Computed values

3C-SiC (F-43m), Ru on Si's site, 3C polytype, charge +1, spin 1/2, about D2d symmetry, nucleus: Si with 4 C at 1.88 to 1.89 Å, 6.17 Å from the atom with the most spin, mean of 4 alike by DD-PBE0 on HSE06 geometries (remark: the isotropic part lacks core polarization) -> A_iso(²⁹Si) -1.76 MHz, ²⁹Si anisotropic hyperfine parameter b (with A∥ = a + 2b) -0.37 MHz